{"compound": "interstitial O₂ in an amorphous In–Ga–Zn oxide with atomic ratio In:Ga:Zn = 1:4:1", "system": "mean over sites beside voids", "method": "DD-PBE0", "remark": "a learned potential made the glass; not checked against measurements, and a related check on crystals missed", "transition level below conduction band (0/-2) [eV]": 1.25, "transition level below conduction band (0/-1) [eV]": 1.32, "transition level below conduction band (-1/-2) [eV]": 1.17}
{"compound": "O interstitial defect in amorphous In₂O₃", "system": "at a site where it rests at charge 0 as a peroxide ion, with O bonded to In at 2.17 Å, In at 2.46 Å, In at 2.46 Å, and O bonded to In at 2.12 Å, In at 2.22 Å", "method": "DD-PBE0", "remark": "a learned potential made the glass; not checked against measurements, and a related check on crystals missed; a single hole may be bound too weakly; one site in one model; may include the glass's own relaxation; includes a lasting rearrangement of the glass", "transition level below conduction band (0/-1) [eV]": 0.72, "transition level above valence band (0/-1) [eV]": 1.94}
{"compound": "rhombohedral MoS₂", "system": "arsenic at the molybdenum position (As_Mo)", "method": "DD-RSH-CAM", "remark": "a charge may not be stable; this method missed its lab check", "transition level below conduction band (-1/-2) [eV]": 0.01}
{"compound": "N-for-O substitution in amorphous Ga-Zn oxide with 1 Ga to every 5 Zn", "system": "at an O site originally bonded to Zn at 1.85 Å, Zn at 1.94 Å, Zn at 2.02 Å, Zn at 2.44 Å", "method": "HISS", "remark": "a learned potential made the glass; not checked against measurements, and a related check on crystals missed; one site in one model; includes a lasting rearrangement of the glass", "transition level below conduction band (+1/-1) [eV]": 1.07}